First-principles data

harmonic transition-state theory on r2SCAN+rVV10//rev-vdW-DF2 run on *NH3 + *O → *NH2 + *OH on Ru(10-11) (remark: the same calculation in rev-vdW-DF2 missed its lab check on barriers) finished: log10 of the forward rate constant in site⁻¹ s⁻¹ at 200 °C and unit coverages = 2.6, log10 of the forward rate constant in site⁻¹ s⁻¹ at 300 °C and unit coverages = 4.2, log10 of the forward rate constant in site⁻¹ s⁻¹ at 400 °C and unit coverages = 5.3, 300 °C reverse rate constant per site at unit coverages, log10(k/s⁻¹) = 5.4
harmonic transition-state theory on RPBE//rev-vdW-DF2 run on reaction SiF* + H* → HF* + Si* on Si-terminated TaSi2(10-12) finished: log10 of the forward rate constant in site⁻¹ s⁻¹ at 200 °C and unit coverages = -9.0, log10 of the forward rate constant in site⁻¹ s⁻¹ at 300 °C and unit coverages = -5.1, log10 of the forward rate constant in site⁻¹ s⁻¹ at 400 °C and unit coverages = -2.4, 300 °C reverse rate constant per site at unit coverages, log10(k/s⁻¹) = 5.0
harmonic transition-state theory on r2SCAN+rVV10//rev-vdW-DF2 run on reaction Al(CH3CH(CH2)CH3)(acac)* → Al(CH3CH(CH2)CH3)* + acac* on Al-terminated θ-CuAl2(001), acac: acetylacetonate (remark: the same calculation in rev-vdW-DF2 missed its lab check on barriers; DFT didn't follow the whole path) finished: log10 k_fwd (s⁻¹) at 200 °C = 3.1, log10 k_fwd (s⁻¹) at 300 °C = 4.9, log10 k_fwd (s⁻¹) at 400 °C = 6.1
harmonic transition-state theory on optB88-vdW//rev-vdW-DF2 run on bond cleavage in NH3* to yield NH2* and H* on Rh(111) with an acetylacetonate adlayer of 1.9 ligands nm⁻², 1.57 nm² cell, acac: acetylacetonate (remark: the same calculation in rev-vdW-DF2 missed its lab check on clean surfaces' barriers) finished: log10 k_fwd (s⁻¹) at 200 °C = -0.7, log10 k_fwd (s⁻¹) at 300 °C = 1.7, log10 k_fwd (s⁻¹) at 400 °C = 3.5, 300 °C reverse rate constant per site at unit coverages, log10(k/s⁻¹) = 4.5
harmonic transition-state theory on rev-vdW-DF2 run on decomposition of adsorbed CH3CC to adsorbed CH2CC and adsorbed H on the silicon-terminated (10-11) face of hexagonal MoSi2 (remark: this method missed its lab check on barriers) finished: log10 k_fwd (s⁻¹) at 200 °C = -0.4, log10 k_fwd (s⁻¹) at 300 °C = 2.0, log10 k_fwd (s⁻¹) at 400 °C = 3.6, 300 °C reverse rate constant per site at unit coverages, log10(k/s⁻¹) = 6.7
harmonic transition-state theory on r2SCAN+rVV10//rev-vdW-DF2 run on loss of iodine from Al(CH3CH(CH2)CH3)2I* to form Al(CH3CH(CH2)CH3)2* and I* on aluminum-terminated Al3Ta(110) (remark: the same calculation in rev-vdW-DF2 missed its lab check on barriers; a lower path, on which other bonds change too, may exist) finished: log10 k_fwd (s⁻¹) at 200 °C = 4.6, log10 k_fwd (s⁻¹) at 300 °C = 6.0, log10 k_fwd (s⁻¹) at 400 °C = 7.1, 300 °C reverse rate constant per site at unit coverages, log10(k/s⁻¹) = 6.3, log10 of the reactive sticking coefficient at 300 °C = 0.0
harmonic transition-state theory on optB88-vdW//rev-vdW-DF2 run on *CH3C(CH3)NCHC → *CH3C(CH2)NCHC + *H on CoSi2(111) (Si-terminated) (remark: the same calculation in rev-vdW-DF2 missed its lab check on barriers) finished: log10 k_fwd (s⁻¹) at 200 °C = 5.3, log10 k_fwd (s⁻¹) at 300 °C = 6.6, log10 k_fwd (s⁻¹) at 400 °C = 7.5, 300 °C reverse rate constant per site at unit coverages, log10(k/s⁻¹) = 9.5
harmonic transition-state theory on RPBE//rev-vdW-DF2 run on the reaction SiH2(CH3)2* → SiH2CH3* + CH3* on Cu(111) (remark: only an estimate, as no saddle converged; the reactant is unbound in this method, so this means little) finished: log10 k_fwd (s⁻¹) at 200 °C = 0.8, log10 k_fwd (s⁻¹) at 300 °C = 2.9, log10 k_fwd (s⁻¹) at 400 °C = 4.3